First-principles data

formula & system & theory & remark & reaction energy (final less initial state) [eV] \\
\hline
non-defect Zn-O bond near the interface of a-In$_{3}$GaZn$_{2}$O$_{8}$ covered by a-HfO$_{2}$ & 0.9 Å into the amorphous HfO2 from interface 1, total charge 0, reaction: among the atoms of Zn-O + HF, a step that breaks O-H and Hf-O and forms Zn-O, O-Hf and O-H & HSE06 & one path at one site in one model; not checked against measurements & -0.58 \\
a regular Hf-O bond near the interface of amorphous HfO2 on amorphous InGaZnO4 & 1.5 Å into the amorphous HfO2 from interface 2, total charge 0, reaction: Hf-O + H2 → Hf-H + H-O & r²SCAN & one path at one site in one model; not checked against measurements & 0.39 \\
regular Si–Si pair bond in the near-interface region of SiO$_{2}$ on Si(001) & 0.2 Å into the amorphous SiO2 from interface 2, total charge 0, reaction: Si-Si + HCl → Si-Cl + H-Si & HISS & one path at one site in one model; an end point may not be fully relaxed; the path dips below its end; not checked against measurements & 1.89 \\
Si dangling bond (backed by two N and one O) near the interface of SiO2 on Si3N4 & 0.7 Å into the amorphous Si3N4 from interface 2, total charge 0, reaction: Si-H → bare Si + H on a nearby anion & HISS & one path at one site in one model; not checked against measurements & 0.81 \\